1. NbAl3 (I4/mmm), substitutional In on the Nb site: r²SCAN In Bader charge -0.61 e, In site moment, m(In) 0 μ_B, defect relaxation volume 10.6 Å³, nearest In–Al separation 2.80 Å
2. amorphous Ta40W35Si25 with one added In atom, relaxed from the largest voids, mean over sites: r²SCAN (remark: a learned potential made the glass) Bader charge of In at its equilibrium site -0.27 e, Bader atomic volume of In in the relaxed resting position 17.9 Å³, magnetic moment on In at its relaxed site 0 μ_B, distance from In to its nearest neighbor at rest 2.55 Å